DFT results

compound  symmetry  functional  remark  highest optical phonon frequency at Γ [cm-1]
monoclinic Al<sub>2</sub>InNAs<sub>2</sub>  Cm, no. 8  HSE06  without LO-TO splitting  649